Calculated properties

Formula & Symmetry & Functional & Remark & net spin moment [μB/atom] \\
\hline
Al$_{2}$MgSe$_{4}$ & R$\bar{3}$m & r2SCAN meta-GGA & - & 0.00 \\
ZrGeSi & Cmcm & DFT (PBEsol) & - & 0.00 \\
LiMnH3 & R3c & r2SCAN meta-GGA & - & 0.00 \\
Cs$_{2}$P$_{2}$S$_{6}$ & Immm & r2SCAN meta-GGA & - & 0.00 \\
bridgmanite (MgSiO3) & Pnma & HSE06 hybrid DFT & - & 0.00 \\
Cu$_{2}$ScLa$_{2}$ & P4/mbm & DFT (PBE) & - & 0.00 \\
Sc2MnSi2 & C2/m & r2SCAN meta-GGA & - & 0.00 \\
VZnO$_{3}$ & Cmcm & r2SCAN+U & the magnetic order is undecided & 0.20 \\